DFT results

When tetragonal Sn2CdBeP4 (space group No. 82) is calculated with TASK, the hole mass (harmonic mean over directions) is 0.240 m_e.
When SnSi2 (space group I-4m2) (+1% biaxial strain in the (001) plane) is calculated with B3LYP, the calculated smallest direct gap is 1.484 eV.
When trigonal Ag2LaCaAs2 (space group No. 164) (in the CaLaPd2As2 lattice) is calculated with WC, the density of states within about 0.2 eV of the Fermi level is 0.336 states/eV per atom.
We ran DFT-r2SCAN on trigonal SbAuNiSn (space group No. 156) and found that its density is 10.35 g/cm³, its mean distance to the nearest neighbour is 2.640 Å, its lattice constant a is 4.139 Å, its lattice constant c is 5.364 Å and its mean distance from the Sb site to its 6 nearest neighbours is 2.752 Å.